Computed values

GGA-PBEsol predicts that a N-on-O substitution (site 2 of 3) in GeO8Si3 (C2/m) (6.25% N substitution) has a unit-cell parameter a of 8.512 Å, a lattice parameter b of 5.492 Å, a unit-cell parameter c of 4.263 Å, an average of the 3 shortest interatomic distances from the doping site of 1.834 Å and a volumetric strain based on volume per atom of 0.807 %. GGA-PBEsol predicts that a Ga-on-Ge substitution (site 2 of 4) in CGe3 (P-4m2) (8.33% Ga substitution) has a unit-cell parameter a of 3.574 Å, a unit-cell parameter c of 10.56 Å, an average of the 4 shortest interatomic distances from the doping site of 2.131 Å and a volumetric strain based on volume per atom of -0.033 %. GGA-PBEsol gives a substitutional La dopant in hcp Y (1 in every 36 substituted) a unit-cell parameter a of 3.600 Å, a unit-cell parameter c of 5.581 Å, an average of the 12 shortest interatomic distances from the doping site of 3.559 Å and a volumetric strain based on volume per atom of 0.368 %. GGA-PBE gives a Fe-on-Si substitution (site 2 of 2) in HfO8Si2Zr (I-4m2) (1 in every 6 substituted) a unit-cell parameter a of 6.664 Å, a unit-cell parameter c of 6.077 Å, an average of the 4 shortest interatomic distances from the doping site of 1.764 Å and a volumetric strain based on volume per atom of 1.460 %. GGA-PBE predicts that GaN2Sc (P3m1) has a unit-cell parameter a of 3.391 Å, a unit-cell parameter c of 5.313 Å, a volumetric mass density of 4.479 g/cc, a mean distance to the closest neighbouring atom of 2.007 Å and a closest atom–atom distance of 1.966 Å. Measurements on Al2Ca (Fd-3m) find a = 8.02 Å (C15 Laves). r2SCAN meta-GGA predicts that C15 Al2Ca (Fd-3m) has a unit-cell parameter a of 7.985 Å. GGA-PBEsol predicts that Hf2N4NbZr (Cmmm) has a unit-cell parameter a of 6.338 Å, a lattice parameter b of 8.976 Å and a unit-cell parameter c of 3.168 Å. r2SCAN meta-GGA predicts that Sb substituting for S (next to 5 S, 2 W and 2 Zr) in ZrWS4 (Pc) (6.25% Sb) has a unit-cell parameter a of 6.110 Å, a lattice parameter b of 6.151 Å, a unit-cell parameter c of 6.450 Å, an average of the 9 shortest interatomic distances from the doping site of 3.036 Å and a volumetric strain based on volume per atom of 2.644 %. GGA-PBE predicts that Al substituting for Ge in SnGeO4 (Cmmm) (1 in 4) has a unit-cell parameter a of 6.538 Å, a lattice parameter b of 6.631 Å, a unit-cell parameter c of 3.084 Å, an average of the 6 shortest interatomic distances from the doping site of 1.950 Å and a volumetric strain based on volume per atom of -0.112 %. Experimentally, NNb2 (P-31m) has a = 5.267, c = 4.988 Å (β). Experimentally, NNb2 (phase not stated) has a density of 8.231 g/cm³ (X-ray density). DFT-LDA gives β-NNb2 a unit-cell parameter a of 5.233 Å, a unit-cell parameter c of 4.920 Å, a volumetric mass density of 8.530 g/cc, a mean distance to the closest neighbouring atom of 2.134 Å and a closest atom–atom distance of 2.133 Å. GGA-PBEsol gives Cl substituting for N (next to 6 Ti) in Ti3CrN4 (Pm-3m) (12.5% Cl) a unit-cell parameter a of 4.290 Å, an average of the 6 shortest interatomic distances from the doping site of 2.342 Å and a volumetric strain based on volume per atom of 8.448 %. PBE+D3(BJ) predicts that MoTe4Br (P-1) has a unit-cell parameter a of 6.792 Å, a lattice parameter b of 7.685 Å and a unit-cell parameter c of 7.689 Å. GGA-PBE predicts that CMoTi (P3m1) has a unit-cell parameter a of 3.014 Å, a unit-cell parameter c of 4.820 Å, a volumetric mass density of 6.824 g/cc, a mean distance to the closest neighbouring atom of 2.119 Å and a closest atom–atom distance of 2.116 Å. PBE+D3(BJ) gives S4SnTi (P2/m) a unit-cell parameter a of 5.582 Å, a lattice parameter b of 3.522 Å, a unit-cell parameter c of 6.240 Å, a volumetric mass density of 3.992 g/cc, a mean distance to the closest neighbouring atom of 2.466 Å and a β (conventional cell) of 91.22 °. GGA-PBE predicts that a Hf-on-W substitution (3-fold site) in Al2C4Ti3W3 (P-3m1) (11.1% Hf substitution) has a unit-cell parameter a of 3.074 Å, a unit-cell parameter c of 18.65 Å, an average of the 3 shortest interatomic distances from the doping site of 2.213 Å and a volumetric strain based on volume per atom of 0.872 %. GGA-PBE predicts that a Pb-on-Sr substitution in KO4SrV (Pnma) (1 in every 4 substituted) has a unit-cell parameter a of 7.546 Å, a lattice parameter b of 5.955 Å, a unit-cell parameter c of 10.10 Å, an average of the 7 shortest interatomic distances from the doping site of 2.665 Å and a volumetric strain based on volume per atom of 0.691 %. GGA-PBE gives a Nb-on-W substitution in Al5CuMoW (P4/mmm) (1 in every 4 substituted) a unit-cell parameter a of 3.777 Å, a unit-cell parameter c of 8.336 Å, an average of the 12 shortest interatomic distances from the doping site of 2.736 Å and a volumetric strain based on volume per atom of 0.774 %. r2SCAN meta-GGA predicts that a P-on-O substitution (4-fold site) in HfO2 (Pbca) (1 in every 32 substituted) has a unit-cell parameter a of 5.212 Å, a lattice parameter b of 5.393 Å, a unit-cell parameter c of 10.16 Å, an average of the 4 shortest interatomic distances from the doping site of 2.471 Å and a volumetric strain based on volume per atom of 3.017 %. PBE+D3(BJ) gives a Pb-on-Ga substitution in GaInSe2 (R3m) (25% Pb substitution) a unit-cell parameter a of 3.984 Å, a unit-cell parameter c of 24.59 Å, an average of the 4 shortest interatomic distances from the doping site of 2.850 Å and a volumetric strain based on volume per atom of 5.034 %. GGA-PBEsol predicts that AlAsGa3Sb3 (R3m) ((0001) biaxial strain ε_∥ = -1.5%, ordered-cell indexing) has a unit-cell parameter a of 4.187 Å and a unit-cell parameter c of 41.90 Å. GGA-PBEsol predicts that GeSc2Te4 (I-4m2) has a unit-cell parameter a of 5.826 Å, a unit-cell parameter c of 11.52 Å, a volumetric mass density of 5.714 g/cc, a mean distance to the closest neighbouring atom of 2.881 Å and a closest atom–atom distance of 2.849 Å. rev-vdW-DF2 gives PdSSe (Pca21) a unit-cell parameter a of 5.681 Å and a unit-cell parameter c of 5.773 Å. GGA-PBEsol gives GeSi2 (C2/m) a unit-cell parameter a of 12.92 Å, a lattice parameter b of 3.908 Å and a unit-cell parameter c of 5.510 Å. In experiments on NbS2Sn (P63/mmc), a = 3.324, c = 17.37 Å (hexagonal, Sn-intercalated NbS2). r2SCAN meta-GGA predicts that NbS2Sn (P63/mmc) has a unit-cell parameter a of 3.342 Å and a unit-cell parameter c of 17.47 Å. GGA-PBEsol gives HfRu (Cmmm) ((110) biaxial strain, ε_∥ = -2%) a unit-cell parameter a of 4.448 Å, a lattice parameter b of 4.617 Å and a unit-cell parameter c of 3.145 Å. GGA-PBE predicts that an Al-on-Ga substitution in AsGaInP (Pmm2) (-1% biaxial strain in the (100) plane ({100} in the parent tetragonal cell), 1/8 doping) has a unit-cell parameter a of 4.097 Å, a lattice parameter b of 4.134 Å, a unit-cell parameter c of 5.821 Å, an average of the 4 shortest interatomic distances from the doping site of 2.445 Å and a volumetric strain based on volume per atom of -0.017 %. GGA-PBEsol predicts that a B-on-C substitution in CO4Si (P21) (1 in every 4 substituted) has a unit-cell parameter a of 4.536 Å, a lattice parameter b of 4.370 Å, a unit-cell parameter c of 6.199 Å, an average of the 4 shortest interatomic distances from the doping site of 1.474 Å and a volumetric strain based on volume per atom of 3.507 %. PBE+D3(BJ) predicts that ZrTi2SnS8 (C2/m) has a unit-cell parameter a of 23.32 Å, a lattice parameter b of 3.520 Å, a unit-cell parameter c of 6.104 Å and a β (conventional cell) of 104.3 °. GGA-PBE gives a Ni-on-Pd substitution (13-fold site) in As2CoIrPd2 (Pmn21) (12.5% Ni substitution) a unit-cell parameter a of 3.768 Å, a lattice parameter b of 6.596 Å, a unit-cell parameter c of 7.087 Å, an average of the 13 shortest interatomic distances from the doping site of 2.845 Å and a volumetric strain based on volume per atom of -1.157 %. In the lab, Al (Fm-3m) shows a = 4.049 Å (fcc, 293 K, 99.996% purity) and a density of 2.7 g/cm³ (cubic, 293 K). GGA-PBE gives Al (Fm-3m) a unit-cell parameter a of 4.034 Å, a volumetric mass density of 2.730 g/cc, a mean distance to the closest neighbouring atom of 2.853 Å and a closest atom–atom distance of 2.853 Å. GGA-PBE predicts that a sheet of GeP has a unit-cell parameter a of 3.651 Å, a lattice parameter b of 21.43 Å, a mean distance to the closest neighbouring atom of 2.362 Å, a separation of the outermost nuclei along the surface normal of 4.961 Å and an average distance from Ge to its 4 nearest neighbors of 2.399 Å. GGA-PBEsol predicts that C2TiW (P-6m2) has a unit-cell parameter a of 3.579 Å, a unit-cell parameter c of 4.233 Å, a volumetric mass density of 9.044 g/cc, a mean distance to the closest neighbouring atom of 2.066 Å and a closest atom–atom distance of 2.066 Å.